{"compound": "AgBiCu15Ga8Al7Te32", "space_group": "P1", "system": "(101) surface", "method": "DFT-r2SCAN", "specific surface energy [J m-2]": 0.35}
{"compound": "beta-Au₂CuAl (111)", "method": "DFT-PBEsol", "specific surface energy [J m-2]": 1.33}
{"compound": "Pb₁₅CrS₃₂ (112)", "space_group": "I4", "method": "DFT-r2SCAN", "specific surface energy [J m-2]": 0.28}
{"compound": "HfAuIn", "space_group": "F-43m", "system": "(111) surface", "method": "DFT-PBEsol", "remark": "may be polar", "specific surface energy [J m-2]": 1.52}
{"compound": "Ra₃SnSi₃Se (201̄)", "space_group": "C2/m", "method": "r2SCAN+rVV10", "specific surface energy [J m-2]": 0.63}
{"compound": "Cd₄ZnBe₃S₈ (110)", "space_group": "P4̄", "method": "r2SCAN+rVV10", "specific surface energy [J m-2]": 0.67}
{"compound": "ordered MgSe₀.₈₁₂₅S₀.₁₈₇₅ (202̄1)", "space_group": "P6₃/mmc", "method": "DFT-r2SCAN", "specific surface energy [J m-2]": 0.65}
{"compound": "RaAcS₂ (101)", "space_group": "I4₁/amd", "method": "DFT-r2SCAN", "specific surface energy [J m-2]": 0.58}
{"compound": "scandium orthoborate (ScBO₃)", "space_group": "C2/c", "system": "(331̄)-oriented surface", "method": "DFT-r2SCAN", "specific surface energy [J m-2]": 0.84}
{"compound": "SrGe₄O₉ (112̄1)", "space_group": "P321", "method": "DFT-r2SCAN", "specific surface energy [J m-2]": 0.86}
{"compound": "Ba₃Si₄Te (100)", "space_group": "Pnma", "method": "DFT-r2SCAN", "specific surface energy [J m-2]": 0.39}
{"compound": "Ti₅Si (011̄2)", "space_group": "R32", "method": "DFT-r2SCAN", "specific surface energy [J m-2]": 2.17}
{"compound": "KPb₁₂MoS₁₄ (21̄1̄3)", "space_group": "R3̄", "method": "DFT-r2SCAN", "specific surface energy [J m-2]": 0.30}
{"compound": "silver hexafluorotantalate (AgTaF₆)", "space_group": "P4₂/mcm", "system": "(112)-oriented surface", "method": "DFT-r2SCAN", "specific surface energy [J m-2]": 0.18}
{"compound": "SnGe₅ (001)", "space_group": "P1̄", "method": "r2SCAN+rVV10", "specific surface energy [J m-2]": 1.16}
{"compound": "Hf(CN2)2", "space_group": "P21/c", "system": "(102) surface", "method": "DFT-r2SCAN", "specific surface energy [J m-2]": 0.62}